Simulation summary

crystal; symmetry; method; Cu–neighbour distance averaged over the 2 closest atoms [Å]
monoclinic CuAgN2C2O2; C2/m, No. 12; HSE06+D3; 1.889